PET-MAD-S 1.6 (machine-learned potential) gives Mo₁₅Sn₂Se₁₉ (R3̄c) (-2% isotropic strain within the (0001) plane) (remark: without LO-TO splitting) a highest-frequency Γ mode without LO–TO splitting of 275 1/cm.
mBJ predicts that Sr₂ZrO₂S₂ (I4/mmm) has an orientationally averaged effective hole mass (harmonic average) of 0.666 m₀ and a median optical excitation energy of 7.538 eV.
rMS-RPBEl predicts that Y4Rh3Pt (P4/mmm) has a DOS within ~0.2 eV of EF of 0.514 states/eV per atom.
hybrid DFT (HSE06) gives Rb₂Te₅ (C2/m) a computed VBM–CBM gap of 1.02 eV.
DFT (LDA) predicts that KInP₂S₇ (C2) (pressure: 0.5 GPa) has an electron effective mass of 1.01 m₀.
DFT-PBEsol gives CsGaTe₂ (Ama2) a computed VBM–CBM gap of 1.25 eV.
DFT (LDA) predicts that CoAl₃ (P6₃/mmc) ([0001] axis strained uniaxially by +1.5%) has a cell volume per atom of 13.6 Å³ per atom.
hybrid DFT (HSE06) gives RuCrAs₂ (Pmc2₁) a computed VBM–CBM gap of 0.00 eV.
DFT (r2SCAN) predicts that Ag2Sb2MnSe6 (C2/m) has a cell volume per atom of 23.9 Å³ per atom.
DFT-PBEsol predicts that lanthanum mononitride (Fm3̄m) (lattice fixed to that of ThN) has a computed VBM–CBM gap of 0.00 eV.
HSE12s predicts that HfPtGe (Pnma) (+1% isotropic strain within the (010) plane) has an E_strained − E_unstrained of 3.101 meV/atom and a half-trace of the in-plane stress tensor (compression negative) of 2.939 GPa.
PET-OMat-S (machine-learned potential) predicts that Hf₃Si₂N (P3̄m1) (remark: doubtful: it relaxed to a cell whose proportions differ from the given one's by over 8%) has an E_f of -0.81 eV atom⁻¹.
DFT (r2SCAN) gives Pb₃Sn₂Se₂Te₃ (C2/m) (remark: without LO-TO splitting) a highest-frequency Γ mode without LO–TO splitting of 123 1/cm.
DFT (r2SCAN) predicts that Ni2SSe (Cmmm) has a ρ of 5.546 g/cc and a mean nearest-neighbour (NN) spacing of 2.255 Å.
hybrid DFT (HSE06) gives IrCo₅Ni (Cmcm) a DOS within ~0.4 eV of EF of 0.424 states/eV per atom, a near-EF spin polarization of -39.02 % and a maximum site-projected spin moment of 2.178 μ_B.
HISS+SOC predicts that La₄PdAg₃ (Pmm2) ((001) in-plane biaxial strain of +1.5%, no out-of-plane cell relaxation) has a computed VBM–CBM gap of 0.00 eV.
PET-MAD-S 1.6 (machine-learned potential) predicts that ordered Mg₀.₄Cd₀.₂Zn₀.₄Te (I4̄m2) has a lowest optical phonon frequency at Γ (imaginary shown as negative) of 34.11 1/cm.
DFT (r2SCAN) gives ordered Ga₀.₂₅Sc₀.₇₅N (Imm2) an orientationally averaged effective hole mass (harmonic average) of 0.408 m₀.
DFT-PBEsol predicts that ordered Mg₀.₅Hg₀.₅S₀.₇₅Se₀.₂₅ (C2/m) has a ρ of 6.599 g/cc, a mean nearest-neighbour (NN) spacing of 2.662 Å, an a-axis lattice constant of 6.585 Å, a lattice constant b of 3.789 Å, a lattice parameter c of 12.78 Å and a conventional unit cell angle β of 99.33 deg.
DFT (r2SCAN) gives ordered Ge₀.₃Si₀.₇ (Cm) a computed Eg^dir of 1.130 eV.
hybrid DFT (HSE06) predicts that Pt₂Ni₃Pb₄ (P3m1) has a cell volume per atom of 18.8 Å³ per atom.
DFT (r2SCAN) predicts that Ta₅In₁₁ (P4mm) has a DOS within ~0.4 eV of EF of 0.480 states/eV per atom.
rev-vdW-DF2 gives PtNb2S6 (C2/m) (-1.2% biaxial strain in the (001) plane) a DOS within ~0.2 eV of EF of 0.164 states/eV per atom, an E_strained − E_unstrained of 2.453 meV/atom and a half-trace of the in-plane stress tensor (compression negative) of -1.464 GPa.
OFR2 gives Ag₄SiCSe₆ (Pm) a DOS within ~0.4 eV of EF of 0.107 states/eV per atom.